compound; space group; case; functional; remark; formation enthalpy [eV]
CaPt3B; P-31m, no. 162; neutral Ar interstitial defect, relative to the pure elements, supercell of 30 atoms; HSE; doubtful: it includes the strain energy of another functional's geometry; 7.11
Ca2GeP2; Cmc2_1, no. 36; neutral Li interstitial defect, relative to the pure elements, supercell of 30 atoms; N12; doubtful: it includes the strain energy of another functional's geometry; 0.12
Ca2GaAl2; C2/m, no. 12; neutral Ga-on-Al antisite defect (9-fold site), relative to the pure elements, supercell of 30 atoms; PBEsol+D3; doubtful: it includes the strain energy of another functional's geometry; -0.55
MnPd14Cu; P4/mmm, no. 123; neutral Cu-on-Pd antisite defect (site 1 of 5), relative to the pure elements, supercell of 32 atoms; r2SCAN+rVV10; -; -0.11
Hf3Co2Zn3; P31m, no. 157; neutral N interstitial defect, relative to the pure elements, supercell of 24 atoms; DFT-LDA; doubtful: it includes the strain energy of another functional's geometry; -1.42
V3W3N4; P4mm; neutral N vacancy (site 3 of 4), 40-atom cell, from the pure elements; r2SCAN+SOC; doubtful: it includes the strain energy of another functional's geometry; 0.57
Rb2GeAs2; Ibam, no. 72; neutral missing Rb atom, relative to the pure elements, supercell of 30 atoms; r2SCAN+D3(BJ); doubtful: it includes the strain energy of another functional's geometry; 2.31
ScSb; P6_3/mmc, no. 194; neutral Ar interstitial defect, supercell size: 32 atoms, chemical potential limit: Sb-rich; r2SCAN+SOC; doubtful: it includes the strain energy of another functional's geometry; 6.68
MgY4Ga3; P4/mmm, no. 123; neutral Y-on-Ga antisite defect (site 1 of 3), relative to the pure elements, supercell of 32 atoms; PET-OMat-S (machine-learned potential); -; 2.10
ordered Ga1.25Al0.75NP; R3m, no. 160; neutral Ga-on-Al antisite defect (next to 3 N and 1 P), relative to the pure elements, supercell of 48 atoms; GGA-PBEsol; -; 1.06
Ca2PtSi; R3m, no. 160; neutral missing Si atom, relative to the pure elements, supercell of 28 atoms; PET-OMat-S (machine-learned potential); -; 1.52
Ti5Ga2N3; R-3m, no. 166; neutral missing Ti atom (site 3 of 3), relative to the pure elements, supercell of 40 atoms; r²SCAN; -; 3.00
ordered Mg0.125Cd0.625Hg0.25Te; Pm, no. 6; neutral missing Te atom (site 1 of 8), relative to the pure elements, supercell of 32 atoms; GGA-PBEsol; -; 0.62
ordered GaTeBr0.5I0.5; Cm, no. 8; neutral I-on-Br antisite defect, relative to the pure elements, supercell of 36 atoms; BLYP+D3(BJ); doubtful: it includes the strain energy of another functional's geometry; 0.14
Y4SiPTe2; P2/m, no. 10; neutral missing Y atom (next to 2 P, 1 Si and 3 Te), relative to the pure elements, supercell of 32 atoms; r2SCAN+SOC; doubtful: it includes the strain energy of another functional's geometry; 3.58
Ni2GaGeO6; R3, no. 146; neutral missing Ga atom, relative to the pure elements, supercell of 40 atoms; r²SCAN; doubtful; 5.91
LuPdAs; P31m; neutral H interstitial, 27-atom cell, from the pure elements; PET-MAD-S 1.6 (machine-learned potential); -; 0.62
ScBi3O6; P21/c; neutral O vacancy (site 1 of 3), 40-atom cell, from the pure elements; HSE; doubtful: it includes the strain energy of another functional's geometry; 3.45
Ni6In2C; P4/mmm, no. 123; neutral missing Ni atom (12-fold site), relative to the pure elements, supercell of 36 atoms; MS1; doubtful: it includes the strain energy of another functional's geometry; 0.59
CuInTe2; Pmn21; neutral Cu interstitial, 32-atom cell, from the pure elements; MACE-MPA-0 (machine-learned potential); -; 0.66
Ca2Pt2Pd2P3; I-4m2, no. 119; neutral Ca-on-Pt antisite defect, relative to the pure elements, supercell of 36 atoms; MS2; doubtful: it includes the strain energy of another functional's geometry; 0.72
MoPd6Zn; P4/mmm; neutral B interstitial, 32-atom cell, from the pure elements; SG4; doubtful: it includes the strain energy of another functional's geometry; 0.10
CeNiSb2; P4/nmm, no. 129; neutral missing Ce atom, relative to the pure elements, supercell of 32 atoms; AM05; doubtful: it includes the strain energy of another functional's geometry; 3.88
NaCaYF6; P3, no. 143; neutral missing F atom (next to 2 Ca, 8 F, 1 Na and 1 Y), relative to the pure elements, supercell of 27 atoms; SevenNet-0 (machine-learned potential); -; 6.17